Relaxed structures from a DFT study of Mg on Al's site next to Si on Al's site in Al2O3 (C2/m); on the Al site with 4 O at a mean 1.77 Å and the Al site with 6 O at a mean 1.93 Å

They can include metastable forms, forms that only their symmetry keeps from distorting, and reference structures, such as a clean host or a free molecule. Many lattices were held, and may come from another functional. Learned potentials proposed many of the starting structures, and made any amorphous part.

A supercell with the defect (74 Al, 1 Mg, 114 O and 1 Si atoms, charge -1, net moment 1 μB), relaxed in HSE06:
190
Lattice="1.3533 11.64 -5.4554 -10.4556 5.82 -5.4297 3.1978 7.275 10.8979" pbc="T T T"
Al -8.437 14.617 -9.274
Al -8.364 17.608 -9.25
O -8.04 11.644 -7.569
O -8.028 14.557 -7.565
O -8.04 17.446 -7.52
Al -5.22 13.087 -7.064
Al -5.218 16.005 -7.055
O -4.298 11.625 -6.774
O -4.296 14.542 -6.794
Al -2.447 14.563 -6.455
Al -8.364 10.197 -6.431
Al -8.342 13.099 -6.432
Al -8.347 15.997 -6.42
O -6.512 10.176 -5.808
O -0.623 11.62 -5.827
O -6.507 13.091 -5.808
O -6.505 16.001 -5.795
O -6.506 18.921 -5.806
O -2.681 16.005 -5.159
O -8.502 8.75 -5.078
O -2.593 10.174 -5.087
O -8.484 11.638 -5.076
O -2.643 13.06 -5.099
O -8.495 14.543 -5.065
Al -6.65 5.818 -4.455
Al -6.641 8.73 -4.451
Al -0.728 10.214 -4.459
Al -0.855 13.117 -4.454
Al -6.66 11.636 -4.449
Al -6.66 14.549 -4.441
Al -6.655 17.454 -4.434
Al -6.659 20.37 -4.443
O -4.807 8.741 -4.136
O 1.126 10.285 -4.122
O -4.827 11.632 -4.113
O 0.963 13.172 -4.148
O -4.829 14.547 -4.109
O -4.823 17.462 -4.107
Al -3.87 16.001 -3.851
Al -3.893 7.275 -3.835
Al -3.87 10.189 -3.831
Al -3.896 13.094 -3.823
O -6.97 4.369 -3.314
O -6.888 7.276 -3.32
O -1.042 8.748 -3.326
O -6.981 10.179 -3.308
O -1.099 11.625 -3.32
O -6.975 13.089 -3.306
O -6.973 16 -3.3
O -6.969 18.917 -3.305
O -6.972 21.824 -3.305
O -1.213 14.435 -3.25
O -3.473 4.368 -2.152
O -3.508 7.281 -2.132
O -3.492 10.181 -2.119
O -3.524 13.08 -2.111
O -3.506 16.005 -2.125
O -3.501 18.921 -2.118
Al -0.68 2.901 -1.59
Al -0.676 5.841 -1.613
Al -6.559 7.275 -1.601
Al -0.665 8.738 -1.613
Al -6.583 10.184 -1.597
Al -0.665 11.645 -1.624
Al -6.577 13.091 -1.597
Al -0.683 14.535 -1.615
Al -6.569 16.003 -1.596
Al -0.671 17.474 -1.605
Al -6.567 18.918 -1.6
Al -6.567 21.828 -1.6
O 0.243 4.375 -1.305
O -5.641 5.82 -1.323
O 0.281 7.289 -1.334
O -5.643 8.739 -1.303
O 0.267 10.19 -1.315
O -5.649 11.634 -1.303
O 0.278 13.09 -1.304
O -5.645 14.545 -1.302
O 0.251 16.002 -1.328
O -5.641 17.461 -1.305
O -5.635 20.373 -1.311
Al -3.785 5.803 -0.978
Al -3.795 8.72 -0.983
Al -3.801 11.631 -0.982
Al 2.111 13.073 -0.968
Al -3.797 14.546 -0.994
Al -3.796 17.459 -0.995
Al -3.794 20.374 -0.986
O -2.005 2.812 -0.424
O -1.963 5.907 -0.405
O -1.953 8.744 -0.367
O -1.956 11.642 -0.367
O -1.967 14.544 -0.351
O -1.967 17.458 -0.356
O -7.873 10.181 -0.346
O -7.865 13.094 -0.341
O -3.958 7.295 0.371
O -3.946 10.189 0.379
O 1.965 11.637 0.388
O -3.95 13.088 0.379
O 1.955 14.547 0.371
O -3.954 16.002 0.377
O -3.951 18.92 0.376
O -3.944 21.832 0.372
Mg -2.076 4.326 1.018
Al -2.105 7.246 0.999
Al -2.101 10.175 0.99
Al -8.02 11.641 1.021
Al -2.113 13.088 0.995
Al -2.12 15.996 0.995
Al -2.122 18.907 0.996
O -0.236 7.199 1.328
O -6.175 8.73 1.342
O -0.256 10.158 1.325
O -6.179 11.638 1.336
O -0.269 13.082 1.332
O -6.174 14.555 1.337
O -0.275 15.994 1.322
O -6.17 17.478 1.337
O -0.283 18.904 1.319
O -6.16 20.413 1.332
O -0.03 4.147 1.411
Al 0.709 5.726 1.63
Al -5.232 7.273 1.625
Al 0.663 8.683 1.611
Al -5.238 10.185 1.623
Al 0.664 11.621 1.619
Al -5.244 13.096 1.615
Al 0.662 14.54 1.617
Al -5.245 16.016 1.624
Al 0.651 17.453 1.615
Al -5.243 18.944 1.621
Si 0.794 2.704 1.671
O -2.395 8.734 2.128
O -2.406 11.632 2.131
O -2.422 14.543 2.135
O -2.43 17.449 2.134
O -2.424 20.364 2.126
O -2.443 5.911 2.184
O 1.042 2.92 3.345
O 1.074 5.818 3.345
O 1.071 8.723 3.32
O -4.837 10.186 3.329
O 1.072 11.637 3.323
O -4.823 13.091 3.313
O 1.07 14.551 3.323
O -4.85 16.012 3.333
O 1.058 17.451 3.316
O 1.028 20.354 3.303
Al -2.014 8.724 3.836
Al -2.009 11.633 3.837
Al -2.011 14.543 3.837
Al -2.028 17.447 3.841
O -1.074 10.18 4.13
O -6.985 11.641 4.137
O -1.075 13.09 4.124
O -1.082 15.998 4.123
O -1.073 7.282 4.163
O -6.975 14.544 4.15
Al -5.135 14.537 4.449
Al 0.745 18.912 4.449
Al 0.733 4.381 4.478
Al 0.76 7.278 4.461
Al 0.766 10.181 4.455
Al -5.142 11.644 4.465
Al 0.766 13.095 4.459
Al 0.76 16.009 4.465
O -3.312 8.728 5.082
O 2.595 10.184 5.082
O -3.299 11.633 5.081
O 2.599 13.101 5.076
O -3.306 14.559 5.075
O 2.604 16.01 5.079
O 0.598 5.816 5.834
O 0.608 8.732 5.826
O 0.615 11.639 5.816
O -5.273 13.083 5.79
O 0.61 14.554 5.82
Al -3.467 10.185 6.45
Al 2.444 11.646 6.45
Al 2.451 14.568 6.44
Al 2.438 8.734 6.455
O -1.612 13.089 6.748
O -1.627 10.183 6.762
Al -0.703 8.723 7.057
Al -0.686 11.635 7.053
O 2.134 7.277 7.588
O 2.149 10.19 7.584
O 2.149 13.111 7.569
Al 2.527 7.278 9.302
